With PBEsol, we obtain for Pd2GeSi (Pmc21) (+1.8% shear strain between [001] and [100]) a calculated bandgap of 0.00 eV. Calculations on BaAlPb (P-6m2) with r2SCAN yield a lowest zone-center optical phonon frequency (negative if imaginary) of -62.19 cm-1.